Calculated properties

LiLa3Al6Th4Si6O10 (R3m)
functional: DFT-r2SCAN
magnetization M: 0.00 μB/atom

AlMoO<sub>4</sub> (C2/m, monoclinic)
functional: DFT-HSE06
magnetization M: 0.00 μB/atom

Li<sub>7</sub>Sr<sub>3</sub>Mg<sub>3</sub>O<sub>3</sub>F<sub>13</sub> (P4/nmm, tetragonal)
functional: DFT-r2SCAN
magnetization M: 0.00 μB/atom

Nb<sub>3</sub>VO<sub>8</sub> (P-4m2, tetragonal)
functional: DFT-r2SCAN
magnetization M: 0.02 μB/atom

Cs2AgTaTe4 (Fddd)
functional: r2SCAN+rVV10
magnetization M: 0.00 μB/atom

TbAl<sub>2</sub>Ge<sub>2</sub> (P-3m1, trigonal)
functional: DFT-r2SCAN
remark: 4f moments left out
magnetization M: 0.00 μB/atom

MgBe<sub>2</sub>Te<sub>3</sub> (Cc, monoclinic)
functional: r2SCAN+rVV10
magnetization M: 0.00 μB/atom

GaPON<sub>2</sub> (Cm, monoclinic)
functional: DFT-r2SCAN
magnetization M: 0.00 μB/atom

LaSnBi (Cmcm, orthorhombic)
functional: DFT-r2SCAN
magnetization M: 0.00 μB/atom

PH<sub>7</sub>ClF<sub>3</sub> (P1, triclinic)
functional: r2SCAN+rVV10
magnetization M: 0.00 μB/atom

CsNpO<sub>4</sub> (Pbcm, orthorhombic)
functional: DFT-r2SCAN
magnetization M: 0.00 μB/atom

MgAl<sub>2</sub>As<sub>2</sub>Se (Pmn2<sub>1</sub>, orthorhombic)
functional: r2SCAN+rVV10
magnetization M: 0.00 μB/atom